Within r2SCAN, cubic Ni₂Zn₃Si (Fd-3m) is found to have a bulk modulus B0 of 153 GPa.
Zn2SiO4 (I-42d) was studied in r2SCAN, where its bulk modulus B0 equals 150 GPa.
Within r2SCAN, monoclinic Ag₂MgSiSe₃S (Pc) is found to have a bulk modulus B0 of 53 GPa.
monoclinic CuBeGaSe₃ (Cc) was studied in r²SCAN+rVV10, where its bulk modulus B0 equals 75 GPa.